Calculations on I4/mmm Pt2Si(112) under a thin melt-quenched TiN layer (layer of 44 atoms per nm², mean of 2 samples, 137 Å² surface cell) with r2SCAN meta-GGA (remark: a learned potential made the layer) yield a mean Pt-N bond length between added atoms and substrate of 2.15 Å, a mean Pt-Ti bond length between added atoms and substrate of 2.80 Å, a mean Si-N bond length between added atoms and substrate of 1.85 Å and a mean Si-Ti bond length between added atoms and substrate of 2.84 Å.